First-principles data

Formula	Symmetry	Case	Theory	Remark	Result	experiment
C49 hafnium disilicide	-	(001) surface plane, film thickness 9.1 Å	vdW-DF	-	electron work function 4.16 eV	HfSi2 (Cmcm): work function 4.51 eV (298 K)
monoclinic zinc tungstate	-	(001) surface plane, film thickness 5.0 Å	HSE06@PBE	-	calculated lowest direct bandgap 5.736 eV	-
MoTaSe4	P-6m2	neutral interstitial Ta, calculated in a cell of 24 atoms	PBE+D3(BJ)	-	largest host-atom relaxation distance 0.145 Å	-
Al4P3N	P-43m	-	DFT (PBEsol)	-	volume 17.4 Å³ per atom	-
In8P3NAs4	R3m	-	PET-OMAD-S (machine-learned potential)	-	formation enthalpy -0.11 eV atom⁻¹	-
Pd6GeSi2	P3	neutral vacancy on the Si sublattice (site 2 of 2), calculated in a cell of 27 atoms	DFT (PBE)	-	mean radial displacement of the defect's first coordination shell (positive outward) -0.044 Å; largest host-atom relaxation distance 0.199 Å	-
ZrHf3Se8	-	isolated sheet	DFT (PBEsol)	-	E_vac − E_VBM 5.63 eV	-
2H-SiGe	-	(11-20) surface plane, film thickness: 9.9 Å, termination: H	MS2	doubtful: it includes the strain energy of another functional's geometry	surface energy referenced to the bulk and molecular H2 0.144 J/m^2	-
Mg2CdZn3S6	P3m1	neutral Mg vacancy (site 2 of 2), 36-atom cell, from the pure elements	DFT (PBE)	-	formation energy E_f 5.64 eV	-
NiPt3GeSi3	Pm	-	DFT (PBEsol)	-	lattice parameter a 5.494 Å; b lattice parameter 3.562 Å; cell parameter along the c axis 5.910 Å	-
SnRbCsCl6	F-43m	-	PET-MAD-S 1.6+D3(BJ) (machine-learned potential)	-	volume 29.3 Å³ per atom	-
Ge2Si5	R3m	neutral vacancy on the Si sublattice (site 1 of 10), in the germanium-rich limit, using a cell of 42 atoms	DFT (PBEsol)	doubtful	formation energy E_f 2.58 eV	-
ZnMg2O3	P-3m1	neutral vacancy on the Mg sublattice (site 1 of 2), 48-atom supercell, elemental reference states	MACE-MPA-0 (machine-learned potential)	-	formation energy E_f 5.30 eV	-
tetragonal molybdenum disilicide	-	-	DFT-LDA	-	electronic density of states near the Fermi level (within about 0.2 eV) 0.083 states/eV per atom	-
indium antimonide	-	film, in (110) orientation,, ~9 Å thick	DFT (PBEsol)	-	calculated lowest direct bandgap 0.690 eV	-
nickel germanide	-	film, in (001) orientation,, thickness ~12 Å, Si replacing the outermost Ge atoms	r2SCAN meta-GGA	-	electron work function 4.34 eV	-
TiZrTe4	P2/m	isolated sheet, 2-layer slab	PBE+D3(BJ)	-	cleavage energy E_cl 0.63 J/m^2	-
V2SiN2S2	P-6m2	Se substituting for N (3-fold site), at a (0001) biaxial strain of -2.4% (ordered structure's axes), site fraction 1/8	DFT (PBE)	-	lattice parameter a 2.948 Å; cell parameter along the c axis 10.84 Å; doped-site bond distance d_avg, averaged over the 3 nearest neighbours 2.127 Å; change in average atomic volume 3.618 %	-
TaNb2WRu2	P4mm	Hf substituting for Ta, 1 in 4	r2SCAN meta-GGA	-	substitutional energy -0.46 eV	-
AlCoAg	I4mm	-	DFT-LDA	doubtful: it includes the strain energy of another functional's geometry	formation enthalpy -0.14 eV atom⁻¹	-
chalcopyrite copper gallium diselenide	I-42d	In substituting for Ga, substituted fraction x = 1/8	DFT (PBEsol)	-	substitutional energy 0.27 eV	-
Al2Ga4N5P	P3m1	neutral vacancy on the Al sublattice (next to 1 N), 36-atom supercell, elemental reference states	r2SCAN meta-GGA	-	formation energy E_f 0.64 eV	-
Sn4S4Te3Se	P3m1	isolated sheet, 1-layer-thick film	DFT (PBEsol)	-	calculated bandgap energy 0.00 eV	-
GaAlNb6	Pm-3	-	DFT-LDA	-	electronic density of states near the Fermi level (within about 0.4 eV) 1.232 states/eV per atom; ΔE_mix vs. Pm-3n Nb3Al and Pm-3n Nb3Ga -3.113 meV/atom	-